First-principles data

When orthorhombic Co6Ga5Ge (Cmmm) is calculated with r2SCAN, the elastic constant (C44) is 109 GPa, the elastic constant (C55) is 109 GPa and the elastic constant (C66) is 70.0 GPa.
We ran r2SCAN on tetragonal CuInGeS4 (I-4) and found that its elastic constant (C16) is -1.5 GPa.
When orthorhombic Bi2FeIrO8 (Cmmm) is calculated with r2SCAN+U, the elastic constant (C44) is 53.3 GPa, the elastic constant (C55) is 97.6 GPa and the elastic constant (C66) is 27.0 GPa.
When triclinic BaZn2(BO3)2 (P-1) is calculated with r2SCAN, the elastic constant (C11) is 141 GPa, the elastic constant (C12) is 77.5 GPa, the elastic constant (C13) is 71.8 GPa, the elastic constant (C22) is 184 GPa, the elastic constant (C23) is 66.3 GPa and the elastic constant (C33) is 79.4 GPa.
When hexagonal Y3IrPtAgIn3 (P-6) is calculated with r2SCAN, the elastic constant (C11) is 154 GPa, the elastic constant (C12) is 68.4 GPa, the elastic constant (C13) is 83.9 GPa, the elastic constant (C33) is 118 GPa and the elastic constant (C44) is 55.7 GPa.
When tetragonal HfMn2Ni9 (P4/mmm) is calculated with r2SCAN, the elastic constant (C11) is 270 GPa, the elastic constant (C12) is 145 GPa, the elastic constant (C13) is 147 GPa, the elastic constant (C33) is 260 GPa, the elastic constant (C44) is 126 GPa and the elastic constant (C66) is 128 GPa.
We ran r2SCAN on Ca3AgC (P-1) and found that its elastic constant (C24) is -5.9 GPa, its elastic constant (C25) is -1.2 GPa, its elastic constant (C26) is 2.8 GPa, its elastic constant (C34) is -3.0 GPa, its elastic constant (C35) is -1.5 GPa and its elastic constant (C36) is -5.8 GPa.
We ran r2SCAN on AgInCr4S8 (F-43m) and found that its elastic constant (C11) is 121 GPa, its elastic constant (C12) is 72.0 GPa and its elastic constant (C44) is 44.4 GPa.
When tetragonal ScVPt6 (P4/mmm) is calculated with r2SCAN, the elastic constant (C11) is 343 GPa, the elastic constant (C12) is 184 GPa, the elastic constant (C13) is 183 GPa, the elastic constant (C33) is 343 GPa, the elastic constant (C44) is 127 GPa and the elastic constant (C66) is 131 GPa.
When La6P5Te (C2/m) is calculated with r2SCAN+rVV10, the elastic constant (C11) is 132 GPa, the elastic constant (C12) is 40.1 GPa, the elastic constant (C13) is 54.0 GPa, the elastic constant (C22) is 133 GPa, the elastic constant (C23) is 53.8 GPa and the elastic constant (C33) is 119 GPa.
When monoclinic LiHgNpO5 (C2/c) is calculated with r2SCAN, the elastic constant (C44) is 14.3 GPa, the elastic constant (C55) is 36.2 GPa, the elastic constant (C66) is 16.7 GPa, the elastic constant (C15) is -19.0 GPa, the elastic constant (C25) is -7.3 GPa and the elastic constant (C35) is 13.6 GPa.
When tetragonal LaIr4Sn6 (I-42m) is calculated with r2SCAN, the elastic constant (C11) is 233 GPa, the elastic constant (C12) is 76.0 GPa, the elastic constant (C13) is 81.1 GPa, the elastic constant (C33) is 255 GPa, the elastic constant (C44) is 60.6 GPa and the elastic constant (C66) is 34.8 GPa.
When orthorhombic Ba2BeP2 (Ibam) is calculated with r2SCAN+rVV10, the elastic constant (C44) is 13.9 GPa, the elastic constant (C55) is 22.3 GPa and the elastic constant (C66) is 17.8 GPa.
We ran r2SCAN on tetragonal Pt4Cu (I4/m) and found that its elastic constant (C11) is 315 GPa, its elastic constant (C12) is 202 GPa, its elastic constant (C13) is 230 GPa, its elastic constant (C33) is 297 GPa, its elastic constant (C44) is 89.7 GPa and its elastic constant (C66) is 70.9 GPa.
When monoclinic C2H10N2O8P2Zn2 (C2/c) is calculated with r2SCAN+rVV10, the elastic constant (C44) is 22.0 GPa, the elastic constant (C55) is 35.1 GPa, the elastic constant (C66) is 21.5 GPa, the elastic constant (C15) is 8.8 GPa, the elastic constant (C25) is -2.3 GPa and the elastic constant (C35) is 8.5 GPa.
When Ti5AgZn4 (P4/mmm) is calculated with r2SCAN, the elastic constant (C11) is 199 GPa, the elastic constant (C12) is 49.8 GPa, the elastic constant (C13) is 96.3 GPa, the elastic constant (C33) is 160 GPa, the elastic constant (C44) is 100 GPa and the elastic constant (C66) is 42.2 GPa.
When TiPtCuIn (F-43m) is calculated with r2SCAN, the elastic constant (C11) is 170 GPa, the elastic constant (C12) is 160 GPa and the elastic constant (C44) is 80.2 GPa.
We ran r2SCAN on monoclinic Ga2TiO5 (P21) and found that its elastic constant (C11) is 311 GPa, its elastic constant (C12) is 112 GPa, its elastic constant (C13) is 180 GPa, its elastic constant (C22) is 291 GPa, its elastic constant (C23) is 156 GPa and its elastic constant (C33) is 306 GPa.
When cubic Pd3Pb (Pm-3m) is calculated with r2SCAN, the elastic constant (C11) is 196 GPa, the elastic constant (C12) is 121 GPa and the elastic constant (C44) is 59.9 GPa.
When rhombohedral InTi4S8 (R-3m) is calculated with r2SCAN, the elastic constant (C11) is 133 GPa, the elastic constant (C12) is 24.9 GPa, the elastic constant (C13) is 6.4 GPa, the elastic constant (C33) is 26.4 GPa, the elastic constant (C44) is 19.1 GPa and the elastic constant (C14) is -4.8 GPa.
When LaZnGa2Al (I-4m2) is calculated with r2SCAN, the elastic constant (C11) is 139 GPa, the elastic constant (C12) is 37.6 GPa, the elastic constant (C13) is 55.6 GPa, the elastic constant (C33) is 136 GPa, the elastic constant (C44) is 44.9 GPa and the elastic constant (C66) is 53.2 GPa.
When triclinic Gd2SiO4(CO3) (P-1) is calculated with r2SCAN, the elastic constant (C44) is 37.1 GPa, the elastic constant (C55) is 65.7 GPa, the elastic constant (C66) is 49.7 GPa, the elastic constant (C14) is 10.9 GPa, the elastic constant (C15) is -2.2 GPa and the elastic constant (C16) is -2.2 GPa.
We ran r2SCAN on orthorhombic V5Cr (Cmmm) and found that its elastic constant (C44) is 20.1 GPa, its elastic constant (C55) is 76.6 GPa and its elastic constant (C66) is 15.7 GPa.
When monoclinic TiV2Se4 (C2/m) is calculated with r2SCAN, the elastic constant (C46) is 14.6 GPa.
When orthorhombic LaSi5 (Immm) is calculated with r2SCAN, the elastic constant (C44) is 53.3 GPa, the elastic constant (C55) is 41.4 GPa and the elastic constant (C66) is 47.8 GPa.
When triclinic C5H4O2N4 (P-1) is calculated with r2SCAN+rVV10, the elastic constant (C45) is 6.3 GPa, the elastic constant (C46) is -3.0 GPa and the elastic constant (C56) is -4.5 GPa.
We ran r2SCAN on cubic Gd4MgIr (F-43m) and found that its elastic constant (C11) is 89.9 GPa, its elastic constant (C12) is 38.6 GPa and its elastic constant (C44) is 24.7 GPa.
When tetragonal Hf(P2S6)2 (I41/a) is calculated with r2SCAN, the elastic constant (C16) is -0.7 GPa.
When ScNiGe (Pnma) is calculated with r2SCAN, the elastic constant (C44) is 86.1 GPa, the elastic constant (C55) is 65.9 GPa and the elastic constant (C66) is 56.5 GPa.
We ran r2SCAN on monoclinic Pd8Si2As (C2/m) and found that its elastic constant (C46) is 10.4 GPa.
We ran r2SCAN on cubic Mg3Ni2Zn (Fd-3m) and found that its elastic constant (C11) is 145 GPa, its elastic constant (C12) is 50.1 GPa and its elastic constant (C44) is 36.8 GPa.
When Ta2Se (C2/m) is calculated with r2SCAN, the elastic constant (C44) is 83.1 GPa, the elastic constant (C55) is 53.4 GPa, the elastic constant (C66) is 75.5 GPa, the elastic constant (C15) is -3.6 GPa, the elastic constant (C25) is -3.3 GPa and the elastic constant (C35) is -6.1 GPa.